Computed values

* a Si dangling bond (backed by three N) near the interface of SiO2 on Si3N4 (model 2), 5.4 Å into the amorphous Si3N4 from interface 1: HSE06 hybrid DFT (remark: one site in one model; a metastable level; the defect moves or rebonds away from this site; this method missed its lab check) (0/-1) charge transition level above the a-Si$_3$N$_4$ VBM 1.30 eV, trap depth below the conduction band of amorphous Si$_3$N$_4$, 0/-1 transition 3.14 eV, (0/-1) charge transition level above the a-SiO$_2$ VBM 4.06 eV, trap depth below the conduction band of amorphous SiO$_2$, 0/-1 transition 3.41 eV